DFT results

According to GGA-PBEsol, ordered W0.75Mo0.25O3 (#107) (uniaxial [100] strain of +2.4%, laterally clamped) (remark: doubtful) has an optical constant k at λ = 589 nm of 0.505.

At the GGA-PBEsol level, TaCo3Al2 (#123) (remark: doubtful: two programs disagree under PBEsol) shows an optical constant k at λ = 589 nm of 3.188.

According to rMS-RPBEl, Lu3ScSb4 (Pm-3m) (remark: doubtful) has an optical constant k at λ = 589 nm of 2.129.

At the GGA-PBEsol level, Al4N2AsSb (#115) shows an optical constant k at λ = 589 nm of 1.236, a refractive index at a wavelength of 193 nm of 1.747 and an optical constant k at λ = 193 nm of 2.217.

According to GGA-PBEsol, ZrTa2Al4 (#139) (remark: doubtful: two programs disagree under PBEsol) has an optical constant k at λ = 589 nm of 2.854.

At the r²SCAN+D3(BJ) level, TiSe5 (#63) ((010)-plane biaxial strain: -1.2%) (remark: doubtful) shows an optical constant k at λ = 589 nm of 2.702.

At the r²SCAN level, SrCaTe4 (P4/nbm) (remark: doubtful: two programs disagree under PBEsol) shows an optical constant k at λ = 589 nm of 1.367.

At the GGA-PBEsol level, Cd4ZnS5 (I-4m2) (-2.4% biaxial strain in the (001) plane) (remark: doubtful) shows an optical constant k at λ = 589 nm of 0.268.

At the r²SCAN level, ordered Mg0.25Hg0.75Se0.5Te0.5 (#35) (remark: doubtful) shows an optical constant k at λ = 589 nm of 1.118.

At the r²SCAN+rVV10 level, PbGe2Si5 (#25) (at 6 gigapascals) (remark: doubtful) shows an optical constant k at λ = 589 nm of 0.419.

At the r²SCAN level, FeTi2Si2 (#12) (remark: doubtful: two programs disagree under PBEsol) shows an optical constant k at λ = 589 nm of 3.105.

According to r²SCAN, TiP-type HfAs (P63/mmc) (+3% biaxial strain in the (0001) plane) (remark: doubtful: two programs disagree under PBEsol) has an optical constant k at λ = 589 nm of 2.614.